Calculated properties

1. trigonal RbLiTeCl6 (P312, No. 149): DFT (PBEsol) polycrystalline shear modulus in the Voigt-Reuss-Hill approximation 5.65 GPa, E_VRH 14.84 GPa, elastic stiffness coefficient c11 24.45 GPa, elastic stiffness coefficient c12 10.83 GPa, elastic stiffness coefficient c13 9.22 GPa
2. tetragonal intermetallic Ti2MoNi (P4/mmm, No. 123): SevenNet-l3i5 (machine-learned potential) polycrystalline shear modulus in the Voigt-Reuss-Hill approximation 50.91 GPa, E_VRH 139.3 GPa, elastic stiffness coefficient c11 240.9 GPa, elastic stiffness coefficient c12 146.6 GPa, elastic stiffness coefficient c13 147.0 GPa, elastic stiffness coefficient c33 226.1 GPa
3. orthorhombic SrSnS2 (strontium tin sulfide) (Pmn2_1, No. 31): DFT (PBEsol) polycrystalline shear modulus in the Voigt-Reuss-Hill approximation 27.11 GPa, E_VRH 68.79 GPa, Poisson's ratio from the Hill-averaged bulk and shear moduli 0.269, longitudinal wave speed cL in a polycrystal 4.409 km s⁻¹, vt (polycrystal) 2.479 km s⁻¹
4. SrInAlS4 (P4/nbm): HISS polycrystalline shear modulus in the Voigt-Reuss-Hill approximation 20.94 GPa, E_VRH 52.91 GPa, elastic stiffness coefficient c11 60.08 GPa, elastic stiffness coefficient c12 19.50 GPa, elastic stiffness coefficient c13 17.53 GPa, elastic stiffness coefficient c33 119.3 GPa
5. V12GeAs3 (Fm-3): PET-OMat-S (machine-learned potential) polycrystalline shear modulus in the Voigt-Reuss-Hill approximation 80.58 GPa, E_VRH 208.3 GPa, highest Γ-point phonon frequency of the simulation cell 271.4 cm-1, energy of mixing ΔE_mix (reference states: V3Ge and V3As, both in space group Pm-3n) -6.165 meV per atom, Poisson's ratio from the Hill-averaged bulk and shear moduli 0.292, longitudinal wave speed cL in a polycrystal 6.228 km s⁻¹
6. rhombohedral intermetallic PdNi3 (R-3m, No. 166): MEAM (force field) polycrystalline shear modulus in the Voigt-Reuss-Hill approximation 75.99 GPa, E_VRH 200.8 GPa, elastic stiffness coefficient c11 316.2 GPa, elastic stiffness coefficient c12 139.6 GPa, elastic stiffness coefficient c13 114.1 GPa, elastic stiffness coefficient c33 317.7 GPa
7. normal spinel Mg2SnO4: MACE-MPA-0 (machine-learned potential) polycrystalline shear modulus in the Voigt-Reuss-Hill approximation 67.78 GPa, E_VRH 176.4 GPa, elastic stiffness coefficient c11 204.3 GPa, elastic stiffness coefficient c12 119.6 GPa, elastic stiffness coefficient c44 92.94 GPa, Poisson's ratio from the Hill-averaged bulk and shear moduli 0.301
8. rhombohedral ScAlInGaO6 (R3, No. 146): SevenNet-0 (machine-learned potential) polycrystalline shear modulus in the Voigt-Reuss-Hill approximation 76.15 GPa, E_VRH 200.7 GPa, elastic stiffness coefficient c11 310.1 GPa, elastic stiffness coefficient c12 149.6 GPa, elastic stiffness coefficient c13 116.9 GPa, elastic stiffness coefficient c33 275.2 GPa
9. monoclinic CsRbAg6Te3S (Cm, No. 8): MACE-MPA-0 (machine-learned potential) polycrystalline shear modulus in the Voigt-Reuss-Hill approximation 6.16 GPa, E_VRH 15.68 GPa, energy of mixing ΔE_mix (reference states: CsRbAg6Te4 and CsRbAg6S4, both in space group C2/m) 0.015 meV per atom, Poisson's ratio from the Hill-averaged bulk and shear moduli 0.272, longitudinal wave speed cL in a polycrystal 2.039 km s⁻¹, vt (polycrystal) 1.141 km s⁻¹
10. tetragonal In4AlAs5 (indium aluminum arsenide) (I-4, No. 82): DFT (PBEsol) polycrystalline shear modulus in the Voigt-Reuss-Hill approximation 28.54 GPa, E_VRH 73.64 GPa, elastic stiffness coefficient c11 90.38 GPa, elastic stiffness coefficient c12 39.00 GPa, elastic stiffness coefficient c13 45.84 GPa, elastic stiffness coefficient c33 83.51 GPa
11. InSe2 (C2/m): MACE-MPA-0+D3(BJ) (machine-learned potential) polycrystalline shear modulus in the Voigt-Reuss-Hill approximation 10.86 GPa, E_VRH 29.25 GPa, Poisson's ratio from the Hill-averaged bulk and shear moduli 0.346
12. CoPd3Ni3 (R3m): MACE-MPA-0 (machine-learned potential) polycrystalline shear modulus in the Voigt-Reuss-Hill approximation 72.48 GPa, E_VRH 191.7 GPa, elastic stiffness coefficient c11 296.2 GPa, elastic stiffness coefficient c12 134.0 GPa, elastic stiffness coefficient c13 110.0 GPa, elastic stiffness coefficient c33 315.5 GPa
13. rhombohedral PbSnPo2 (R-3m, No. 166): DFT (PBEsol) polycrystalline shear modulus in the Voigt-Reuss-Hill approximation 26.50 GPa, E_VRH 66.03 GPa, elastic stiffness coefficient c11 77.09 GPa, elastic stiffness coefficient c12 18.84 GPa, elastic stiffness coefficient c13 33.72 GPa, elastic stiffness coefficient c33 63.02 GPa
14. tetragonal intermetallic V2PdAu5 (I4/mmm, No. 139): SevenNet-0 (machine-learned potential) polycrystalline shear modulus in the Voigt-Reuss-Hill approximation 18.58 GPa, E_VRH 53.06 GPa, highest Γ-point phonon frequency of the simulation cell 165.5 cm-1, Poisson's ratio from the Hill-averaged bulk and shear moduli 0.428, longitudinal wave speed cL in a polycrystal 3.175 km s⁻¹, vt (polycrystal) 1.127 km s⁻¹
15. K3Ag3As2 (R-3m): SevenNet-0+D3(BJ) (machine-learned potential) polycrystalline shear modulus in the Voigt-Reuss-Hill approximation 10.87 GPa, E_VRH 28.32 GPa, elastic stiffness coefficient c11 43.14 GPa, elastic stiffness coefficient c12 15.47 GPa, elastic stiffness coefficient c13 14.66 GPa, elastic stiffness coefficient c33 39.97 GPa
16. Y6SiSe3S2 (C2/m): PET-MAD-S 1.6 (machine-learned potential) polycrystalline shear modulus in the Voigt-Reuss-Hill approximation 41.60 GPa, E_VRH 105.2 GPa, Poisson's ratio from the Hill-averaged bulk and shear moduli 0.265, longitudinal wave speed cL in a polycrystal 5.039 km s⁻¹, vt (polycrystal) 2.850 km s⁻¹, ΘD (elastic) 330.4 K